Simulation summary

Crystal & Case & Functional & Hirshfeld spin population on the trimethylphosphine ligand \\
\hline
gaseous CoCl2(PMe3)⁻ & triplet, anion of: dichloro(trimethylphosphine)cobalt & ωB97X-D3(BJ) & 0.00 \\
gaseous CoCl2(PMe3) & name: dichloro(trimethylphosphine)cobalt & ωB97X-D3(BJ) & 0.11 \\